| Compound | Case | Functional | Remark | Arrhenius activation energy of desorption of the gaseous product (250 °C) [eV] | Log10 of the rate constant of desorption of the gaseous product in s⁻¹ (250 °C) |
|---|---|---|---|---|---|
| amorphous SiO2 with 4.1 OH per nm² | reaction O-H* + SiPh(OMe)3 → O-SiPh(OMe)2* + MeOH (SiPh(OMe)3 = trimethoxy(phenyl)silane), 1.45 nm² cell, gas at 10 Pa | transition-state theory on rev-vdW-DF2//r2SCAN+rVV10 | not checked against measurements; one patch of a glass that a learned potential made; the slab has a lower form | 0.35 | 12.0 |
| amorphous Al2O3 with 7.2 OH/nm² | reaction OH* + benzotriazole → C6H4N3* + H2O, in-plane cell area 1.11 nm², pressure of the gas 10 Pa | transition-state theory on rev-vdW-DF2//r2SCAN+rVV10 | not checked against measurements; one patch of a glass that a learned potential made; other bonds change too; the slab has a lower form | 0.71 | 10.4 |